When the (001) surface of Ca3InN3 (Cmcm) (12.5 Å film) is calculated with HSE, the surface energy σ is 0.62 J/m2. We ran r²SCAN+SOC on a tetragonal RhCa2(101) slab (I4/mcm, No. 140) (9.2 Å thick film) (remark: doubtful: it includes the strain energy of another functional's geometry) and found that its surface energy σ is 0.74 J/m2. When the (110) surface of TaCu2Al (P4/mmm) (4.0 Å film) is calculated with r²SCAN+SOC, the surface energy σ is 1.85 J/m2. When a tetragonal Zn4Cr(110) slab (I4/m, No. 87) (12.6 Å thick film) is calculated with GGA-PBEsol, the surface energy σ is 1.13 J/m2. We ran HSE on a tetragonal LiFrPo(100) slab (P4/nmm, No. 129) (10.3 Å thick film) and found that its surface energy σ is 0.22 J/m2. When a monoclinic K2HOCl(100) slab (P21/m, No. 11) (12.1 Å thick film) is calculated with SevenNet-0 (machine-learned potential), the surface energy σ is 0.18 J/m2. When a tetragonal Al5Sc4Ba(101) slab (P4/mmm, No. 123) (13.6 Å thick film) is calculated with BEEF-vdW (remark: doubtful: it includes the strain energy of another functional's geometry), the surface energy σ is 1.26 J/m2. When a monoclinic Sn4Au2Ni(001) slab (C2/m, No. 12) (5.8 Å thick film) is calculated with HSE (remark: doubtful: it includes the strain energy of another functional's geometry), the surface energy σ is 0.74 J/m2. We ran rVV10+SOC on an orthorhombic TlK2Cl3(001) slab (Immm, No. 71) (13.3 Å thick film) and found that its surface energy σ is 0.37 J/m2. We ran HSE on a tetragonal CuRhTi(110) slab (I4mm, No. 107) (6.7 Å thick film) (remark: doubtful: it includes the strain energy of another functional's geometry) and found that its surface energy σ is 1.98 J/m2. We ran GGA-PBEsol on a monoclinic Sr2SiO4(010) slab (P21/m, No. 11) (14.2 Å thick film) and found that its surface energy σ is 0.65 J/m2. We ran GGA-PBEsol on a monoclinic TaVO4(010) slab (P21/c, No. 14) (9.4 Å thick film) and found that its surface energy σ is 1.21 J/m2. When a tetragonal In5Y4Sr(110) slab (P4/mmm, No. 123) (10.6 Å thick film) is calculated with r²SCAN+SOC (remark: doubtful: it includes the strain energy of another functional's geometry), the surface energy σ is 0.83 J/m2. When a hexagonal In3ZrHf3(0001) slab (P63/m, No. 176) (12.5 Å thick film) is calculated with GGA-PBEsol, the surface energy σ is 1.41 J/m2. We ran r²SCAN on the (100) surface of SrNiGa3 (I4mm) (4.3 Å film) and found that its surface energy σ is 1.00 J/m2. We ran PET-MAD-S 1.6 (machine-learned potential) on a rhombohedral ordered CdS0.6Te0.4(11-20) slab (R3m, No. 160) (6.4 Å thick film) and found that its surface energy σ is 0.34 J/m2.